Simulation summary

compound, space group, theory, result
Sn₆Y₁₈PTe₁₁, "C2, monoclinic", r²SCAN, lattice constant a 14.48 Å; lattice constant b 13.10 Å; lattice constant c 12.37 Å
VTa₁₇N₁₈, "R3m, rhombohedral", r²SCAN, density of states within about 0.4 eV of the Fermi level 0.045 states/eV per atom